DFT results

* B4PN3 (space group Pm-3m, #221): GFN1-xTB (tight binding) (remark: doubtful: the cell and its end members may not have kept one structure) alloy formation enthalpy from the Fm-3m parent compounds BP and BN 394.1 meV per atom